KYCo2O5 [P4/mmm]
functional: r2SCAN+U
calculated density: 4.96 g/cm^3
energy relative to the most stable decomposition products: 48 meV atom⁻¹

ZrNbNi2 [No. 51]
functional: r2SCAN
calculated density: 8.09 g/cm^3
energy relative to the most stable decomposition products: 82 meV atom⁻¹
cohesive energy per atom: 5.62 eV atom⁻¹
density of states at the Fermi energy: 0.69 per eV per atom

Na2CaPbO4 [No. 13]
functional: PBE
calculated density: 5.30 g/cm^3
energy relative to the most stable decomposition products: 7 meV atom⁻¹
cohesive energy per atom: 4.15 eV atom⁻¹

Cs3OI [No. 194]
functional: PBE
calculated density: 4.10 g/cm^3
energy relative to the most stable decomposition products: -44 meV atom⁻¹
cohesive energy per atom: 2.59 eV atom⁻¹